Mo3SiC [Cmcm] by PET-OMAD-S (machine-learned potential) (remark: doubtful: the cell is unstable against strain in DFT) -> Hill shear modulus 84.65 GPa, modulus of elasticity (Hill average) 227.2 GPa, Poisson's ratio (Hill) 0.342, isotropic aggregate V$_P$ 6.436 km s⁻¹, shear sound speed (polycrystalline) 3.155 km s⁻¹, Debye characteristic temperature from elastic data 450.9 K
Bi$_2$In$_4$Se$_9$ [P$\bar{1}$, no. 2] by rev-vdW-DF2 -> atomic volume 26.9 Å3/atom
KLiNaNiO$_2$ [I$\bar{4}$m2, no. 119] by PBEsol+SOC -> D(E) averaged from about 0.2 eV below to about 0.2 eV above E$_F$ 0.726 states/eV per atom, largest local spin magnetic moment μ$_{spin}$ 0.731 Bohr magnetons, maximum absolute site-resolved orbital moment m$_{orb}$ 0.205 Bohr magnetons
O$_7$P$_4$Se [P$\bar{1}$, no. 2], at 6 GPa by PET-OMAD-S+D3(BJ) (machine-learned potential) -> atomic volume 12.1 Å3/atom
Cu$_3$Lu$_3$S$_5$Se [P31m, no. 157], +1.5% shear strain between [1-100] and [11-20] by DSH -> calculated lowest direct band-gap energy E$_{dir}$ 3.444 eV
CSi$_7$Sn$_8$ [R3m, no. 160], at 4 GPa by r2SCAN -> dilatation ΔV/V -5.271 %
H$_4$I$_2$NiO$_2$ [Pmna, no. 53], at 2.5 GPa by rev-vdW-DF2 -> largest local spin magnetic moment μ$_{spin}$ 1.352 Bohr magnetons
C$_6$H$_9$TlF$_3$NO [P2$_1$/c, no. 14] by r2SCAN+D3(BJ) (remark: doubtful) -> harmonic mean of the directional hole effective masses 7.060 m_0